Calculations on Co-doped Σ7 (321)[-111] symmetric tilt grain boundary in bcc W (solute on the W site 3.0 Å away from the interface plane, boundary area of 0.94 nm² per solute atom) with r2SCAN (remark: this method missed its lab check) yield a segregation energy from a substitutional site in bulk W (negative if bound) of -0.22 eV.